| compound | space group | functional | O-site V$_{zz}$ [×10²¹ V/m²] | electric field gradient asymmetry η at the oxygen nucleus | magnitude of the O quadrupole coupling constant [MHz] | frequency of the uppermost O NQR line [MHz] | N-site V$_{zz}$ [×10²¹ V/m²] | electric field gradient asymmetry η at the nitrogen nucleus |
|---|---|---|---|---|---|---|---|---|
| C16H12ClNOS | P-1 | r²SCAN+rVV10 | -13.9 | 0.40 | 8.63 | 2.52 | -6.76 | 0.48 |